DFT results

With mBJ, we obtain for stannite-type Cu2CdSiTe4 a calculated energy band gap of 0.96 eV.